Calculated properties

HSE06 predicts that rhombohedral magnesium mercury selenide (Mg3Hg4Se7) (R3m) has a mean electron effective mass of 0.07 m_e.
PBEsol predicts that trigonal SnGeSi2O8 (P3) has a volume of 17.9 Å³/atom.
PBEsol gives orthorhombic vanadium telluride (VTe) (Cmcm) (uniaxial ε_[100] = +2.4%, ε⊥ = 0) a mean distance to the nearest neighbour of 2.756 Å, a shortest distance from V to its first shell of neighbours of 2.726 Å and a longest distance from V to its first shell of neighbours of 2.810 Å.
HSE06 predicts that hexagonal Sc-Cu-Al compound ScCu2Al3 (P6/mmm) has a density of states within about 0.2 eV of the Fermi level of 0.228 states/eV per atom.
r2SCAN gives monoclinic CaFeOTe (P2_1/m) ((001)-plane biaxial strain: +1%) a longest distance from Ca to its first shell of neighbours of 2.337 Å and a strain normal to the (001) plane of -0.283 %.
SevenNet-l3i5 (machine-learned potential) gives tetragonal barium iron zinc nitride (Ba2FeZnN) (P4/mmm) (remark: not the ground state) a formation energy of -0.25 eV/atom.
PET-OMAD-S (machine-learned potential) gives B5P2AsSb2 (Imm2) (remark: without LO-TO splitting) a highest zone-center phonon frequency of 712 cm-1.
MACE-MPA-0 (machine-learned potential) predicts that tetragonal hafnium titanium oxide (HfTi3O8) (P422) has a volume of 10.1 Å³/atom.
r2SCAN predicts that D019 WCo3 (P63/mmc) (spins ferromagnetic) (remark: doubtful: it includes the strain energy of another functional's geometry) has a formation energy of 0.09 eV/atom.
HSE06 gives monoclinic Sc-Cu-Pd compound Sc3CuPd (P2/m) a calculated band gap of 0.00 eV.
HSE06 gives trigonal La3Sb2Te (P-3m1) (remark: without LO-TO splitting) a highest zone-center phonon frequency of 147 cm-1.
PBEsol predicts that tetragonal francium palladium fluoride (Fr2PdF5) (P4/mmm) ((001)-plane biaxial strain: -0.5%) has a volume of 22.4 Å³/atom.
LDA gives hexagonal V-Zn compound VZn3 (P6_3/mmc) (with the lattice vectors of VAu3) a net magnetic moment of 0.00 μB/atom.
MACE-MPA-0 (machine-learned potential) predicts that orthorhombic Ba-Ir compound BaIr (Cmcm) has a volume of 31.5 Å³/atom.
MACE-MPA-0 (machine-learned potential) predicts that tetragonal Al2GaP2As (I4mm) (remark: without LO-TO splitting) has a highest zone-center phonon frequency of 270 cm-1.
HISS gives Ti2W10Al3Cu (Fmm2) (+4.5% biaxial strain in the (001) plane, other dimensions held) a calculated band gap of 0.00 eV.
evGW@r²SCAN gives Ca3P2 (P63/mmc) an onset of strong absorption (10 per μm) of 3.900 eV, a reflectance at 589 nm of 15.99 %, a refractive index at 589 nm of 2.333, an extinction coefficient at 589 nm of 0.000, a refractive index at 193 nm of 1.913 and an extinction coefficient at 193 nm of 1.473.
PBEsol predicts that rhombohedral iron antimonide (Fe2Sb3) (R-3c) ((0001)-plane biaxial strain: -0.75%) has a volume of 18.6 Å³/atom.
HISS predicts that trigonal Mo2Zr2S5Te3 (P3m1) (with the lattice vectors of Mo2W2S5Te3) has a largest spin moment on one atom of 0.379 μB.
HSE06 predicts that tetragonal CaCo2AsP (I4mm) has a density of states within about 0.2 eV of the Fermi level of 0.282 states/eV per atom, a spin polarisation near the Fermi level of 9.76 % and a largest spin moment on one atom of 0.999 μB.
PBEsol gives trigonal Ag-Cu-In-Bi compound AgCuIn2Bi4 (P3m1) a volume of 26.7 Å³/atom.
PET-OMat-S+D3(BJ) (machine-learned potential) gives triclinic LiCd2GaSe3S (P1) a formation energy of -0.75 eV/atom.
GAM gives tetragonal CuPS3 (P4_2/mnm) (under 1 GPa pressure) (remark: doubtful: the result may have an error that comes from the set-up or the analysis) a mean electron effective mass of 2.19 m_e.
HSE06 predicts that M'-LuTaO4 (P2/c) has a calculated band gap of 5.68 eV.